La26As13Te11Br2 (P1, No. 1), close pair
functional: DFT (r2SCAN)
minimum distance between the two bromine atoms: 4.271 Å

Nb24Te7Br (Pmmm, No. 47), middle pair
functional: DFT (r2SCAN)
minimum distance between the two bromine atoms: 5.258 Å

Sc6Te5BrS6 (C2/m), close pair
functional: DFT (r2SCAN)
minimum distance between the two bromine atoms: 3.215 Å

Mo6S7Br (P1, No. 1), close pair
functional: DFT (r2SCAN)
minimum distance between the two bromine atoms: 3.284 Å